First-principles data

compound  system  functional  clamped-ion piezoelectric constant e33 [C/m2]  e33^int [C/m2]  C33 at fixed internal atomic coordinates [GPa]
polar Pca2₁ phase of ZrO₂ with 3.12 cat.% Zn and compensating vacancies on 1.56% of O sites  (111) film at +2% biaxial strain, one quasi-random Zr31ZnO63 cell, single domain, axis 1 the long one and 3 along the polarization as counted from fluorite  r2SCAN+rVV10  0.60  -1.89  404